Within RPBE ΔSCF on r2SCAN+rVV10 geometries, a surface Ti atom (bonded to H and 9 Ti; level with the adsorbate-free surface's top heavy atom; one of 2 alike) beside the adsorbed product of the step H2O → OH* + H* (H2O dissociates at a bond to H) on bare Ti(0001) (coverage 0.84 per nm²) (remark: its lab check passed, but had no case like this; the product may have lower forms) is found to have an EB(Ti 2p3/2) (EF = 0, calibrated to one experimental line) of 453.74 eV and a XPS chemical shift of Ti 2p3/2 from the substrate component of 0.01 eV.